First-principles data

PBE+D3(BJ) run on Nb2Se3Te [P-6m2], P3m1 order with 15% unlike pairs finished: mean atomic volume = 21.4 Å3/atom
optB88-vdW run on Ge5Si [Imm2] finished: mean atomic volume = 23.6 Å3/atom
r²SCAN+D3(BJ) run on Mo2SSe2Te [Cm], +1.2% uniaxial strain along [001] finished: mean atomic volume = 21.1 Å3/atom
PET-OMAD-S+D3(BJ) (machine-learned potential) run on Sn4S3Se5 [Cm], biaxial ε∥ = -4.5%, (010) plane finished: mean atomic volume = 21.4 Å3/atom